Relaxed structures from a DFT study of Au on Ga's site at the Ga core of the perfect 60° dislocation in GaAs (F-43m)

They can include metastable forms and reference structures, such as a clean host or a free molecule. Learned potentials proposed many of the starting structures, and made any amorphous part.

The defect in the dipole's cell (As288AuGa287), relaxed in r2SCAN:
576
Lattice="18.9511 -19.7375 -0.8986 22.6495 19.7375 0.508 0 0 16.0337" pbc="T T T"
As 23.005 -3.715 0.009
Ga 18.336 -2.878 -0.002
Ga 25.306 -2.871 0.013
Ga 23.175 -6.177 0.141
As 16.099 -3.75 0.087
As 20.649 -16.862 0.218
Ga 23.03 -16.027 0.212
As 23.192 -13.561 0.24
As 25.606 -10.281 0.232
Ga 20.928 -9.454 0.225
As 20.869 -6.995 0.164
As 27.949 -6.93 0.209
Ga 16.269 -6.189 0.226
As 30.315 -3.447 0.183
Ga 16.135 -16.03 0.275
As 16.282 -13.576 0.332
Ga 25.557 -12.77 0.254
Ga 18.586 -12.738 0.27
As 18.625 -10.284 0.27
Ga 27.952 -9.446 0.271
Ga 30.288 -5.998 0.27
Ga 14.074 -9.468 0.39
As 14.013 -7.048 0.394
Ga 11.642 -3.014 0.421
As 11.137 -0.639 0.386
As 11.791 -10.274 0.515
Ga 32.832 -2.736 0.508
Ga 9.471 -6.365 0.625
As 7.159 -7.045 0.73
As 9.468 -3.983 0.749
As 40.416 -0.437 0.678
Ga 35.871 0.459 0.722
As 33.441 -0.307 0.78
As 36.472 2.874 0.846
Ga 5.164 -2.858 0.882
Ga 32.142 4 0.974
Ga 34.451 7.061 0.962
As 5.705 -0.442 1.079
Ga 8.133 0.33 1.071
Ga 1.193 0.442 1.058
As 8.825 2.741 1.141
As 29.986 3.021 1.092
As 32.14 6.384 1.06
Ga 27.564 7.076 1.236
Ga 29.811 10.286 1.167
Ga 11.362 3.448 1.267
As 11.318 5.998 1.251
Ga 13.655 6.918 1.326
As 13.658 9.439 1.274
As 27.521 9.496 1.259
Ga 25.329 13.584 1.345
Ga 25.475 3.725 1.421
As 18.409 6.151 1.407
As 25.321 6.176 1.351
Ga 20.717 6.978 1.403
As 20.67 9.442 1.378
Ga 16 10.27 1.35
Ga 22.975 10.277 1.353
As 23.024 12.735 1.384
As 16.057 12.761 1.358
Ga 18.417 13.557 1.403
As 25.497 16.038 1.426
As 14.446 -0.543 1.546
As 16.258 2.834 1.462
As 23.227 2.859 1.506
Ga 18.561 3.684 1.491
As 18.607 16.025 1.469
Ga 20.985 16.862 1.475
As 21.354 -0.442 1.747
As 28.108 -0.43 1.72
Ga 16.676 0.385 1.668
Ga 23.61 0.416 1.725
As 19.517 -3.716 2.025
Ga 21.791 -2.882 1.985
As 26.569 -3.7 2.059
Ga 14.932 -2.927 2.074
Ga 28.886 -2.763 2.076
Au 30.225 0.725 2.146
Ga 19.544 -16.022 2.23
Ga 22.041 -12.739 2.245
As 22.088 -10.277 2.232
Ga 24.416 -9.468 2.226
As 17.422 -7.007 2.231
As 24.371 -7 2.162
Ga 19.699 -6.169 2.161
Ga 26.692 -6.165 2.188
As 17.204 -16.88 2.269
As 19.712 -13.565 2.268
Ga 15.2 -12.706 2.35
As 29.118 -10.325 2.294
Ga 17.491 -9.45 2.28
As 31.47 -6.898 2.303
As 15.207 -10.277 2.38
Ga 12.869 -6.259 2.416
As 12.748 -3.847 2.404
Ga 10.637 -9.514 2.541
Ga 33.842 -6.125 2.458
As 33.993 -3.632 2.512
As 10.611 -7.117 2.602
Ga 36.431 -2.865 2.581
As 36.948 -0.429 2.704
Ga 39.345 0.427 2.692
Ga 6.07 -6.207 2.759
Ga 8.456 -3.094 2.796
Ga 32.587 0.867 2.807
As 6.154 -3.776 2.86
Ga 35.514 3.835 2.866
As 35.56 6.248 2.948
As 33.223 3.179 2.96
As 9.046 -0.728 3.098
As 2.267 -0.418 3.053
Ga 4.648 0.435 3.081
As 5.208 2.861 3.112
Ga 7.657 3.618 3.141
Ga 28.846 3.857 3.101
Ga 30.983 7.121 3.082
As 30.964 9.522 3.147
As 7.762 6.109 3.164
As 28.722 6.276 3.204
Ga 10.142 6.885 3.235
As 12.671 2.704 3.31
As 24.115 9.451 3.348
Ga 12.487 10.311 3.257
Ga 26.396 10.299 3.282
As 26.424 12.737 3.333
Ga 13.146 0.233 3.429
As 26.656 2.881 3.41
Ga 14.993 3.633 3.423
As 14.881 6.119 3.354
As 21.889 6.155 3.412
Ga 17.209 6.963 3.398
Ga 24.17 7 3.356
As 17.179 9.442 3.362
Ga 19.509 10.261 3.382
As 19.567 12.729 3.402
Ga 21.897 13.561 3.399
Ga 24.427 16.887 3.446
As 19.773 2.857 3.521
Ga 22.051 3.697 3.492
As 22.09 16.021 3.467
As 17.899 -0.445 3.721
Ga 20.16 0.41 3.714
Ga 26.992 0.424 3.692
As 24.766 -0.449 3.795
As 23.005 -3.72 4.021
Ga 18.336 -2.879 4.008
Ga 25.308 -2.879 4.018
As 16.099 -3.751 4.097
As 20.651 -16.861 4.225
Ga 23.032 -16.027 4.22
As 23.192 -13.561 4.249
As 25.605 -10.282 4.241
Ga 20.929 -9.454 4.235
As 20.869 -6.996 4.174
As 27.948 -6.936 4.214
Ga 16.268 -6.19 4.235
Ga 23.174 -6.18 4.151
As 30.305 -3.461 4.162
Ga 16.146 -16.02 4.29
As 16.284 -13.568 4.342
Ga 25.557 -12.77 4.263
Ga 18.59 -12.735 4.281
As 18.625 -10.282 4.28
Ga 27.952 -9.45 4.28
Ga 30.288 -6.008 4.272
Ga 14.072 -9.47 4.399
As 14.011 -7.05 4.403
Ga 11.641 -3.016 4.43
As 11.136 -0.641 4.396
As 11.786 -10.275 4.525
Ga 32.814 -2.78 4.507
Ga 9.471 -6.367 4.634
Ga 30.21 0.74 4.578
As 7.159 -7.05 4.738
As 40.422 -0.437 4.682
As 33.492 -0.318 4.735
Ga 35.96 0.477 4.739
As 9.467 -3.985 4.758
Ga 5.165 -2.858 4.89
As 36.477 2.896 4.862
Ga 32.143 4.006 4.966
Ga 34.447 7.06 4.97
As 5.706 -0.442 5.087
Ga 8.133 0.33 5.08
Ga 1.198 0.443 5.063
As 8.825 2.741 5.15
As 29.944 3.089 5.15
As 32.13 6.387 5.072
Ga 27.579 7.048 5.231
Ga 29.812 10.28 5.174
Ga 11.361 3.448 5.275
As 11.317 5.998 5.26
Ga 13.654 6.918 5.335
As 13.657 9.439 5.283
As 27.528 9.475 5.264
Ga 25.479 3.726 5.383
As 18.409 6.15 5.416
As 25.324 6.174 5.353
Ga 20.716 6.978 5.409
As 20.67 9.441 5.385
Ga 16 10.267 5.358
Ga 22.975 10.275 5.36
As 23.025 12.734 5.392
As 16.058 12.758 5.364
Ga 18.418 13.553 5.41
Ga 25.329 13.584 5.353
As 25.498 16.037 5.434
As 16.257 2.834 5.471
As 23.232 2.858 5.509
Ga 18.561 3.684 5.5
As 18.612 16.021 5.473
Ga 20.99 16.862 5.481
As 14.445 -0.543 5.555
As 28.392 -0.372 5.742
Ga 16.675 0.385 5.677
As 21.355 -0.442 5.768
Ga 23.609 0.416 5.758
As 19.518 -3.716 6.035
Ga 21.794 -2.882 5.995
As 26.6 -3.664 6.068
Ga 14.931 -2.928 6.083
Ga 28.942 -2.785 6.096
Ga 19.552 -16.018 6.24
As 22.095 -10.269 6.241
Ga 24.425 -9.456 6.235
As 17.421 -7.009 6.24
As 24.387 -6.981 6.17
Ga 19.699 -6.169 6.171
Ga 26.714 -6.142 6.193
As 17.214 -16.877 6.28
As 19.717 -13.561 6.278
Ga 22.047 -12.733 6.254
As 29.118 -10.325 6.304
Ga 17.488 -9.453 6.289
As 31.468 -6.896 6.312
Ga 15.195 -12.713 6.361
As 15.203 -10.282 6.39
Ga 12.868 -6.26 6.426
As 12.747 -3.848 6.413
Ga 33.843 -6.13 6.462
As 34 -3.636 6.51
Ga 10.637 -9.516 6.553
As 10.611 -7.118 6.612
Ga 36.442 -2.867 6.584
As 36.983 -0.435 6.725
Ga 39.371 0.429 6.703
Ga 6.07 -6.209 6.766
Ga 8.455 -3.095 6.804
Ga 33.038 0.82 6.808
As 6.153 -3.777 6.868
Ga 35.492 3.829 6.885
As 33.158 3.187 6.995
As 35.547 6.243 6.96
As 9.044 -0.728 7.106
As 2.268 -0.417 7.061
Ga 4.649 0.436 7.089
As 5.209 2.862 7.12
Ga 7.658 3.618 7.149
Ga 30.988 7.12 7.103
Ga 28.793 3.843 7.176
As 7.763 6.109 7.173
As 28.732 6.266 7.218
Ga 10.142 6.885 7.244
As 30.963 9.52 7.159
As 12.67 2.704 7.318
Ga 12.487 10.311 7.266
Ga 26.398 10.295 7.282
As 26.424 12.733 7.338
Ga 13.144 0.233 7.437
As 26.611 2.909 7.416
Ga 14.992 3.634 7.432
As 14.881 6.12 7.363
As 21.889 6.157 7.418
Ga 17.209 6.964 7.406
Ga 24.171 6.996 7.361
As 17.179 9.442 7.371
As 24.116 9.447 7.354
Ga 19.509 10.26 7.39
As 19.568 12.727 7.41
Ga 21.898 13.56 7.406
As 19.776 2.858 7.527
Ga 22.054 3.701 7.494
As 22.091 16.02 7.474
Ga 24.428 16.887 7.454
As 17.895 -0.445 7.731
Ga 20.155 0.409 7.726
Ga 27.144 0.515 7.682
As 24.896 -0.422 7.765
As 23.022 -3.703 8.028
Ga 18.336 -2.878 8.017
Ga 25.329 -2.865 8.027
As 16.099 -3.751 8.105
As 20.655 -16.86 8.234
Ga 23.035 -16.025 8.229
As 25.608 -10.278 8.25
Ga 20.933 -9.448 8.243
As 20.878 -6.988 8.182
As 27.954 -6.928 8.224
Ga 16.268 -6.19 8.244
Ga 23.185 -6.167 8.158
As 30.318 -3.458 8.193
Ga 16.138 -16.023 8.294
As 23.195 -13.559 8.258
Ga 25.559 -12.768 8.272
Ga 18.589 -12.734 8.289
As 18.628 -10.28 8.288
Ga 27.954 -9.445 8.289
Ga 30.295 -6.009 8.289
As 16.282 -13.571 8.351
Ga 14.071 -9.472 8.41
As 14.011 -7.051 8.413
Ga 11.64 -3.015 8.438
As 11.134 -0.641 8.404
As 11.786 -10.277 8.536
Ga 32.834 -2.779 8.502
Ga 9.47 -6.367 8.643
As 7.158 -7.048 8.747
As 40.433 -0.44 8.695
Ga 35.946 0.464 8.742
As 9.466 -3.985 8.767
As 33.478 -0.341 8.82
Ga 5.164 -2.857 8.898
As 36.467 2.885 8.868
Ga 34.449 7.057 8.992
As 5.704 -0.441 9.096
Ga 8.132 0.33 9.088
Ga 1.205 0.443 9.073
Ga 32.125 3.992 9.086
As 32.135 6.376 9.086
As 8.825 2.741 9.159
As 29.912 3.102 9.183
Ga 27.575 7.057 9.239
Ga 29.812 10.282 9.185
Ga 11.361 3.448 9.284
As 11.318 5.999 9.269
Ga 13.654 6.919 9.344
As 13.657 9.441 9.292
As 27.526 9.481 9.269
Ga 25.46 3.733 9.423
As 18.409 6.152 9.423
As 25.323 6.179 9.363
Ga 20.716 6.979 9.418
As 20.67 9.442 9.394
Ga 16 10.268 9.366
Ga 22.976 10.275 9.366
As 23.024 12.734 9.4
As 16.058 12.76 9.372
Ga 18.419 13.552 9.417
Ga 25.329 13.583 9.358
As 25.497 16.037 9.442
As 16.257 2.835 9.478
As 23.223 2.856 9.514
Ga 18.562 3.686 9.505
As 18.613 16.019 9.481
Ga 20.992 16.861 9.489
As 14.441 -0.543 9.562
Ga 16.67 0.386 9.684
Ga 23.658 0.417 9.726
As 21.388 -0.437 9.756
As 28.294 -0.361 9.783
As 19.523 -3.713 10.041
Ga 21.799 -2.878 10.001
As 26.607 -3.657 10.079
Ga 14.93 -2.927 10.091
Ga 28.952 -2.775 10.136
Ga 30.27 0.909 10.131
Ga 19.548 -16.019 10.245
As 22.097 -10.267 10.249
Ga 24.427 -9.452 10.244
As 17.423 -7.009 10.248
As 24.39 -6.976 10.179
Ga 19.702 -6.167 10.178
Ga 26.717 -6.137 10.204
As 17.211 -16.88 10.283
As 19.716 -13.561 10.285
Ga 22.046 -12.732 10.262
As 29.119 -10.322 10.313
Ga 17.488 -9.453 10.298
As 31.472 -6.894 10.326
Ga 15.189 -12.719 10.372
As 15.203 -10.286 10.398
Ga 12.868 -6.259 10.434
As 12.746 -3.847 10.421
Ga 33.846 -6.126 10.473
As 33.998 -3.636 10.523
Ga 10.637 -9.514 10.564
As 10.611 -7.117 10.62
Ga 36.438 -2.869 10.59
As 36.975 -0.438 10.729
Ga 39.361 0.426 10.704
Ga 6.069 -6.206 10.774
Ga 8.455 -3.094 10.813
As 6.152 -3.776 10.877
Ga 32.559 0.761 10.873
Ga 35.481 3.806 10.9
As 33.193 3.102 11.024
As 35.547 6.225 10.972
As 9.044 -0.727 11.115
As 2.267 -0.418 11.074
Ga 4.648 0.436 11.1
As 5.209 2.862 11.13
Ga 30.994 7.123 11.118
Ga 7.658 3.619 11.158
Ga 28.765 3.909 11.196
As 7.763 6.11 11.182
As 28.718 6.315 11.241
As 30.964 9.523 11.168
As 12.672 2.704 11.326
Ga 10.143 6.887 11.253
Ga 12.488 10.313 11.277
Ga 26.396 10.298 11.29
As 26.423 12.736 11.345
Ga 13.144 0.234 11.446
As 26.605 2.911 11.44
Ga 14.994 3.635 11.44
As 14.882 6.12 11.371
As 21.888 6.156 11.425
Ga 17.21 6.965 11.415
Ga 24.169 7 11.373
As 17.179 9.444 11.38
As 24.114 9.45 11.363
Ga 19.509 10.262 11.399
As 19.566 12.73 11.42
Ga 21.897 13.56 11.415
As 19.773 2.858 11.533
Ga 22.051 3.699 11.506
As 22.089 16.021 11.485
Ga 24.426 16.886 11.462
As 17.901 -0.445 11.728
Ga 20.163 0.41 11.714
Ga 27.055 0.495 11.737
As 24.831 -0.432 11.791
As 23.017 -3.707 12.036
Ga 18.335 -2.878 12.022
Ga 25.323 -2.868 12.039
As 16.099 -3.751 12.112
As 20.649 -16.861 12.242
Ga 23.031 -16.026 12.237
As 20.875 -6.99 12.19
As 27.956 -6.922 12.234
Ga 23.182 -6.17 12.168
As 30.333 -3.438 12.213
Ga 16.139 -16.03 12.301
As 23.194 -13.559 12.265
Ga 25.558 -12.767 12.28
Ga 18.587 -12.736 12.296
As 18.627 -10.282 12.296
As 25.609 -10.276 12.258
Ga 20.932 -9.45 12.251
Ga 27.955 -9.442 12.298
Ga 16.268 -6.19 12.251
Ga 30.297 -5.995 12.299
As 16.283 -13.576 12.359
Ga 14.07 -9.473 12.417
As 14.011 -7.052 12.42
Ga 11.641 -3.014 12.446
As 11.134 -0.64 12.413
As 11.786 -10.281 12.543
Ga 32.864 -2.741 12.527
Ga 9.471 -6.365 12.652
As 40.415 -0.436 12.706
Ga 35.912 0.449 12.74
As 7.158 -7.044 12.754
As 9.467 -3.983 12.775
As 33.513 -0.323 12.795
Ga 5.164 -2.857 12.907
As 36.482 2.869 12.873
Ga 34.444 7.052 12.997
As 5.705 -0.442 13.105
Ga 8.133 0.33 13.097
Ga 1.193 0.442 13.083
Ga 32.134 3.977 13.055
As 32.132 6.366 13.096
As 8.826 2.742 13.167
As 29.902 3.117 13.178
Ga 29.81 10.287 13.193
Ga 11.362 3.448 13.292
As 11.319 5.999 13.277
Ga 27.563 7.077 13.266
As 13.658 9.441 13.301
As 27.521 9.497 13.282
As 18.41 6.151 13.432
As 25.317 6.182 13.375
Ga 13.655 6.919 13.352
Ga 20.718 6.978 13.427
As 20.67 9.441 13.402
Ga 16.001 10.271 13.376
Ga 22.976 10.276 13.377
As 23.024 12.734 13.409
As 16.057 12.763 13.385
Ga 18.417 13.557 13.428
Ga 25.328 13.584 13.367
As 16.259 2.834 13.486
As 23.219 2.86 13.527
Ga 18.563 3.684 13.515
Ga 25.461 3.736 13.45
As 18.606 16.025 13.494
As 25.497 16.037 13.451
Ga 20.984 16.863 13.499
As 14.447 -0.542 13.569
Ga 16.679 0.386 13.688
Ga 23.598 0.417 13.741
As 21.347 -0.444 13.761
As 28.274 -0.351 13.8
As 19.516 -3.717 14.048
Ga 21.79 -2.883 14.007
As 26.6 -3.655 14.09
Ga 14.932 -2.926 14.098
Ga 28.941 -2.76 14.14
Ga 30.253 0.924 14.145
As 24.388 -6.978 14.188
Ga 19.698 -6.17 14.185
Ga 26.714 -6.135 14.214
As 17.209 -16.882 14.293
Ga 19.546 -16.021 14.255
As 19.715 -13.563 14.293
Ga 22.045 -12.733 14.27
As 22.095 -10.268 14.257
As 29.119 -10.323 14.32
Ga 17.486 -9.455 14.305
Ga 24.425 -9.454 14.252
As 17.42 -7.011 14.255
As 31.47 -6.893 14.334
Ga 15.188 -12.721 14.376
As 15.203 -10.288 14.405
Ga 12.869 -6.257 14.441
As 12.748 -3.846 14.429
Ga 33.843 -6.12 14.486
As 33.995 -3.63 14.547
Ga 10.638 -9.512 14.569
As 10.613 -7.115 14.627
Ga 36.431 -2.859 14.607
As 36.949 -0.426 14.744
Ga 39.339 0.426 14.721
Ga 6.07 -6.206 14.784
Ga 8.456 -3.093 14.821
Ga 32.553 0.74 14.829
As 6.153 -3.775 14.885
Ga 35.48 3.799 14.89
As 33.2 3.088 15.005
As 35.548 6.22 14.974
As 9.046 -0.727 15.123
As 2.263 -0.418 15.08
Ga 4.645 0.435 15.107
As 5.207 2.861 15.137
Ga 30.988 7.129 15.119
Ga 7.657 3.618 15.166
Ga 28.801 3.902 15.231
As 7.763 6.109 15.189
As 28.716 6.314 15.25
As 30.964 9.529 15.173
As 12.672 2.704 15.334
Ga 10.142 6.886 15.26
Ga 12.487 10.314 15.284
Ga 26.393 10.305 15.305
As 26.622 2.91 15.449
Ga 14.994 3.633 15.448
As 14.883 6.119 15.38
As 21.887 6.156 15.437
Ga 17.211 6.964 15.423
Ga 24.168 6.999 15.387
As 17.18 9.444 15.388
As 24.114 9.451 15.374
Ga 19.509 10.262 15.407
As 19.566 12.73 15.428
As 26.422 12.741 15.356
Ga 21.897 13.562 15.424
Ga 13.148 0.234 15.453
As 19.774 2.858 15.546
Ga 22.052 3.699 15.52
As 22.087 16.022 15.493
Ga 24.425 16.886 15.471
As 17.896 -0.445 15.742
Ga 20.156 0.409 15.733
Ga 26.998 0.475 15.734
As 24.777 -0.439 15.778
